crystal & symmetry & system & functional & work function [eV] \\
\hline
Ir$_3$O$_8$Ru(101) & No. 71 & terminated by a half-occupied layer of Ru, with O beneath & DFT (r2SCAN) & 4.89 \\